First-principles data

| compound | case | theory | remark | initial-state Bader charge of Hf (no core hole) [e] | Bader atomic charge q(Hf) in the core-hole final state, hole charge counted [e] |
|---|---|---|---|---|---|
| hydroxylated monoclinic HfO<sub>2</sub> (-111) facet with 2.3 terminal OH and 2.3 μ-OH groups per nm² | surface Hf atom (bonded to 6 O, and to N of the adsorbate; 1.5 Å below the adsorbate-free surface's top heavy atom) beside the adsorbed product of the step O-H* + O-Hf(NMe2)3* → (O)2Hf(NMe2)2* + HNMe2 (earlier: Hf(NMe2)4 binds at O-H and loses NMe2 as HNMe2), adsorbed at an areal density of 0.76/nm² | r2SCAN on r2SCAN+rVV10 geometries | the product may have lower forms | 2.63 | 2.75 |